Calculated properties

1. clean W(110) surface, reaction Mo(NMe2)4 → C8H23MoN4* + H* (by C-H scission; Mo(NMe2)4 = tetrakis(dimethylamido)molybdenum) at a full inhibitor layer of butanethiol (bound by BuSH → C4H9* + S* + ½ H2; 2.7 per nm²), less one molecule per cell,, 1.48 nm² periodic slab model: r2SCAN+rVV10 (remark: an unconfirmed saddle) Bader charge on the reacting W atom in the transition state 0.24 e, Bader charge on the reacting C atom in the transition state 0.15 e, Bader charge on the reacting H atom in the transition state -0.17 e